Sr2Pd4As3Bi [P-4m2] by PET-MAD-S 1.6 (machine-learned potential) -> Hill shear modulus 26.82 GPa, E_VRH 72.93 GPa, elastic tensor component C11 122.4 GPa, elastic tensor component C12 54.82 GPa, elastic tensor component C13 76.99 GPa, elastic tensor component C33 120.9 GPa